Computed values

A gain peak (mostly the C-H stretch of CH bonded to two C and Ru) in the infrared difference spectrum (after less before, reacting groups only, field normal to the surface, 20 cm-1 line width) of the step O-H* + RuCp2 → O-Ru(C5H5)* + CpH on α-Al$_{2}$O$_{3}$(0001) (hydroxylated, bridging OH: 15.3 nm⁻²) (in-plane cell area of 1.4 nm²) was studied in r2SCAN+rVV10 (remark: not checked against measurements; the product may have lower forms), where its infrared intensity gained (per cell, as that of one line of the same height) equals 4.2 km/mol.
oxygen interstitial defect in a-Ga-Zn-O, Ga/Zn = 1/1 (site that relaxes to a peroxide ion in charge state 0, with one O bonded to two Ga at 1.92 and 1.93 Å and the second O to two Zn at 2.04 and 2.13 Å) was studied in HSE06 (relaxed in HSE06) (remark: a learned potential made the glass; not checked against measurements, and a related check on crystals missed; one site in one model; may include the glass's own relaxation; a lower form of another sort isn't counted), where its transition level below conduction band (0/-1) equals 1.01 eV and its transition level above valence band (0/-1) equals 1.85 eV.
Within r2SCAN-D4/SMD//B3LYP-D4, the aqueous-phase oxidation of SiH(GeH$_{3}$)(OH)-GeH$_{3}$ at its Si-Ge bond by a peracetic acid/HF mixture (SiGe cluster model) (explicit solvation +3 H2O, 1 M etchant, components pre-bound, alternative to the lowest path located, stepwise oxidation) (remark: this method missed its lab check; ωB97M-V's barriers for Ge and SiGe are far above those from measured etch rates) is found to have a Gibbs energy barrier at 25 °C (largest rise from the reactants or any minimum reached first) of 55.7 kJ/mol.
Within DFT-PBEsol, an ordered alloy with S on 1 of 16 Ge sites in Ge (Fd-3m) (neutral Ge15S cell of symmetry F-43m, in shear on (111) along [11-2], other stresses relaxed) is found to have a true shear stress (at 1.4% shear strain) of 0.36 GPa, a true shear stress (at 3.5% shear strain) of 0.84 GPa, a true shear stress (at 7% shear strain) of 1.47 GPa, a true shear stress (at 10.5% shear strain) of 2.00 GPa, a true shear stress (at 14% shear strain) of 2.41 GPa and a true shear stress (at 17.5% shear strain) of 2.77 GPa.
monoclinic HfO$_{2}$, space group P21/c, doped with yttrium (6.25% of cation sites) and containing 1.56% compensating oxygen vacancies (coherent with the (111) plane of the polar phase at +3% biaxial strain, in its own most stable orientation, one SQS supercell (Hf$_{30}$Y$_{2}$O$_{63}$)) was studied in r2SCAN+rVV10 (remark: not checked against measurements), where its energy relative to the polar Pca21 film equals -43.5 meV per formula unit.
A C atom (in C7H9Mn; bonded to 3 H and C) of the adsorbed product of the step Si-H* + Mn(EtCp)2 → Si-Mn(EtCp)* + EtCpH on (2×1)-reconstructed Si(100) surface with each dimer atom capped by one H (adsorption density 0.85 nm⁻²) was studied in r2SCAN ΔSCF on r2SCAN+rVV10 geometries (remark: not checked against measurements; the free molecule's spin state is unsure; the product may have lower forms), where its core-level C 1s binding-energy shift (relative to C bonded to 4 H in gaseous CH4) equals -0.94 eV, its initial-state part of the C 1s shift (relative to C bonded to 4 H in gaseous CH4) equals 0.89 eV and its final-state (screening) part of the C 1s shift (relative to C bonded to 4 H in gaseous CH4) equals -1.83 eV.
An In atom (bonded to 6 O; to 5 O without the defect; 3.97 Å from the defect) at an O vacancy (charge +2; the missing O was bonded to 2 In and 1 Ga; nearest metals Ga at 2.1 Å, In at 2.3 Å, In at 3.2 Å, In at 3.2 Å and Zn at 4.0 Å) in reduced-density amorphous InGaZnO$_{4}$ (ρ = 4.75 g cm⁻³) was studied in DFT-r2SCAN (remark: such values missed their lab check, which had only other elements; a learned potential made the glass; includes a lasting rearrangement of the glass; the sign means little, as η is near 1), where its quadrupole coupling C_Q of ¹¹⁵In equals -247 MHz and its field-gradient asymmetry η equals 0.99.
Within binary-encounter-Bethe (BEB) theory on G0W0 levels//ωB97X-D3(BJ), gaseous TiBr3 (name: titanium tribromide) (remark: not checked against measurements) is found to have a total electron-impact ionization cross section at 70 eV of 16.0 Å², a total electron-impact ionization cross section at 100 eV of 15.1 Å², a total electron-impact ionization cross section at 200 eV of 11.4 Å², a total electron-impact ionization cross section at 500 eV of 6.51 Å² and a total electron-impact ionization cross section at 1000 eV of 3.90 Å².